{"formula": "HfCoSi", "sg": "Pnma", "case": "Cd substituting for Hf, 1 in 8", "xc": "vdW-DF-C09", "remark": "doubtful: it includes the strain energy of another functional's geometry", "ΔE_sub [eV]": 2.58}